Calculated properties

formula & system & functional & remark & vacuum level at the polarization's positive face minus that at its negative face [eV] \\
\hline
a free-standing (101) film of 8 cation layers cut from polar orthorhombic (Pca21) ZrO2 & polar axis c, with 1 HF taken up on each face per 37 Å² cell & PBEsol on r²SCAN+rVV10 geometries & not checked against measurements; it may have no barrier to the lower form; sensitive to the arrangement of H; only metastable & -1.79 \\
substrate-free Hf$_{0.5}$Zr$_{0.5}$O$_2$ film with a thickness of 8 cation layers, cut parallel to the (101) plane of the polar Pca21 crystal & polar along c, Hf and Zr ordered in alternate layers, after adsorption of 1 NH$_3$ on each face of the 37 Å² cell & LDA on r²SCAN+rVV10 geometries & not checked against measurements; it may have no barrier to the lower form; sensitive to the arrangement of H; only metastable & -1.69 \\